{"compound": "diffusion of manganese atoms along the Σ9 coincidence-site-lattice symmetric tilt boundary (221)[1-10] in fcc copper", "method": "r²SCAN", "remark": "this method missed its lab check", "ΔE_sub of Mn relative to the most stable Mn state there [eV]": 0.00, "relative energy of the substitutional Mn–vacancy pair on Cu sites, referenced to the most stable Mn state there [eV]": 0.25, "energy penalty for Mn as an interstitial or interstitialcy relative to its most stable state there [eV]": 0.89}